Simulation summary

We ran DFT-PBEsol on a neutral Na vacancy in Na2Li2HfO4 in C2/m (27-atom cell, from the pure elements) and found that its ΔEf is 3.70 eV.

We ran AM05 on a neutral Al interstitial in V-Al compound VAl12 in Im-3, No. 204 (52-atom host supercell, Al-rich regime) (remark: doubtful: it includes the strain energy of another functional's geometry) and found that its ΔEf is 1.68 eV.

When a neutral N-on-C antisite defect (next to 3 Ti and 3 W) in Ti4WC4N in R-3m, No. 166 (pure-element reservoirs, 40-atom supercell) is calculated with r²SCAN+SOC (remark: doubtful: it includes the strain energy of another functional's geometry), the ΔEf is -1.35 eV.

When a neutral Si-on-Pd antisite defect (site 3 of 3) in Pd3NiSi4 (palladium nickel silicide) in Pm, No. 6 (pure-element reservoirs, 32-atom supercell) is calculated with MS0 (remark: doubtful: it includes the strain energy of another functional's geometry), the ΔEf is 2.91 eV.

When a neutral Co monovacancy in a sheet of CoPtSe4 (cobalt platinum selenide) (pure-element reservoirs, 36-atom supercell) is calculated with rev-vdW-DF2 (remark: doubtful: it includes the strain energy of another functional's geometry), the ΔEf is 2.25 eV.

We ran DFT-r2SCAN on a neutral Zn vacancy (site 3 of 3) in MgPd6Zn5 in Cmmm (36-atom cell, from the pure elements) and found that its ΔEf is 1.54 eV.

We ran DFT-PBEsol on a neutral Hg vacancy in MgHgTe2 in P-4m2 (32-atom cell, from the pure elements) (remark: doubtful) and found that its ΔEf is 1.99 eV.

When a neutral Ni monovacancy (next to 6 Fe, 2 Mn, 3 Ni and 1 Pd) in Mn-Fe-Pd-Ni compound Mn2Fe4PdNi5 in P2/m, No. 10 (pure-element reservoirs, 24-atom supercell) is calculated with PET-OMat-S (machine-learned potential), the ΔEf is 1.96 eV.

When a neutral Al vacancy (next to 2 As and 2 Sb) in In4Al4As3Sb5 in Fmm2 (32-atom cell, from the pure elements) is calculated with r²SCAN+D3(BJ), the ΔEf is 3.11 eV.

When a neutral Tl interstitial in HgTl2F2 (mercury thallium fluoride) in I4/mmm, No. 139 (pure-element reservoirs, 25-atom supercell) is calculated with DFT-PBEsol, the ΔEf is 1.05 eV.

We ran SG4 on a neutral Cu vacancy in Ag7Cu in P4/mmm (32-atom cell, Cu-rich) (remark: doubtful: it includes the strain energy of another functional's geometry) and found that its ΔEf is 0.77 eV.

We ran r²SCAN+rVV10+SOC on a neutral S monovacancy (site 2 of 4) in Ta2WVS8 (tantalum tungsten vanadium sulfide) in Imm2, No. 44 (pure-element reservoirs, 24-atom supercell) (remark: doubtful: it includes the strain energy of another functional's geometry) and found that its ΔEf is 3.33 eV.

We ran r²SCAN+rVV10 on a neutral Br monovacancy in Rb2CdCl2Br2 in I4/mmm, No. 139 (pure-element reservoirs, 35-atom supercell) and found that its ΔEf is 3.69 eV.

We ran DFT (LDA) on the neutral C interstitial in Rh2PdSi2 (rhodium palladium silicide) in P4/mbm, No. 127 (pure-element reservoirs, 30-atom supercell) (remark: doubtful: it includes the strain energy of another functional's geometry) and found that its ΔEf is 3.12 eV.

When a neutral vanadium monovacancy (site 1 of 2) in V2HfTa2C5 (vanadium hafnium tantalum carbide) in R3m, No. 160 (pure-element reservoirs, 40-atom supercell) is calculated with r²SCAN+SOC, the ΔEf is 4.78 eV.

We ran PET-OMat-S (machine-learned potential) on a neutral Ag-on-Pt antisite defect in Pt-Ag-Cu compound PtAgCu3 in I4mm, No. 107 (pure-element reservoirs, 25-atom supercell) and found that its ΔEf is 0.28 eV.

When a neutral Al monovacancy in ScAl2P3 (scandium aluminum phosphide) in P-6m2, No. 187 (pure-element reservoirs, 24-atom supercell) is calculated with PET-OMat-S (machine-learned potential), the ΔEf is 2.86 eV.

We ran DFT-r2SCAN on a neutral In vacancy (site 1 of 3) in Au4In3Sn2Sb in P3m1 (30-atom cell, from the pure elements) and found that its ΔEf is 0.71 eV.

When a neutral B vacancy in Nb5B2As in Fmmm (32-atom cell, from the pure elements) is calculated with DFT-HSE06 (remark: doubtful: it includes the strain energy of another functional's geometry), the ΔEf is 3.75 eV.

We ran DFT-PBEsol on a neutral Ag monovacancy in Au-Ag compound AuAg2 in I4/mmm, No. 139 (27-atom host supercell, Au-rich regime) and found that its ΔEf is 0.76 eV.

We ran N12 on a neutral Te vacancy in ZrPtS3Te in P3m1 (24-atom cell, from the pure elements) (remark: doubtful: it includes the strain energy of another functional's geometry) and found that its ΔEf is 1.58 eV.

When a neutral Mo-on-W antisite (site 1 of 3) in TaW3MoN5 in P3m1 (40-atom cell, from the pure elements) is calculated with DFT-HSE06 (remark: doubtful: it includes the strain energy of another functional's geometry), the ΔEf is -0.49 eV.

We ran MACE-MPA-0+D3(BJ) (machine-learned potential) on a neutral In interstitial in In3Ga4As7 (indium gallium arsenide) in R3, No. 146 (pure-element reservoirs, 28-atom supercell) and found that its ΔEf is 2.10 eV.

When a neutral Al-on-In antisite (site 2 of 5) in In5Al3P7Sb in Pm (32-atom cell, from the pure elements) is calculated with TPSS (remark: doubtful: it includes the strain energy of another functional's geometry), the ΔEf is -0.94 eV.

When a neutral Sc interstitial in Sc-Au-Ga compound Sc4AuGa3 in Pmm2, No. 25 (pure-element reservoirs, 32-atom supercell) is calculated with PET-OMat-S (machine-learned potential), the ΔEf is 2.68 eV.

We ran DFT-HSE06 on a neutral Si monovacancy in Ge3Si in Pmc21, No. 26 (32-atom host supercell, Ge-rich regime) (remark: doubtful: it includes the strain energy of another functional's geometry) and found that its ΔEf is 3.28 eV.

When a neutral Br interstitial in YTlGeBr6 in P312, No. 149 (pure-element reservoirs, 27-atom supercell) is calculated with DFT-HSE06, the ΔEf is 0.61 eV.

We ran SevenNet-l3i5 (machine-learned potential) on a neutral Zr vacancy in NaBiZr2O6 in C2/m (30-atom cell, from the pure elements) and found that its ΔEf is 10.68 eV.

We ran DFT-HSE06 on a neutral B monovacancy in GaAlBN3 in Cc, No. 9 (pure-element reservoirs, 36-atom supercell) (remark: doubtful: the cell, or its vacuum, may be too small for this result) and found that its ΔEf is 7.94 eV.

We ran DFT-r2SCAN on a neutral O vacancy (site 1 of 3) in Sc5CO5 in C2/m (33-atom cell, from the pure elements) and found that its ΔEf is 7.25 eV.

We ran rMS-RPBEl on a neutral Al-on-Hf antisite defect (site 2 of 5) in Hf-Zr-Al compound Hf12ZrAl3 in P4/mmm, No. 123 (pure-element reservoirs, 32-atom supercell) (remark: doubtful: it includes the strain energy of another functional's geometry) and found that its ΔEf is -0.29 eV.

When a neutral Cu interstitial in Y-Ag-Cu compound Y5AgCu2 in I4/mcm, No. 140 (pure-element reservoirs, 32-atom supercell) is calculated with DFT-HSE06 (remark: doubtful: it includes the strain energy of another functional's geometry), the ΔEf is 0.36 eV.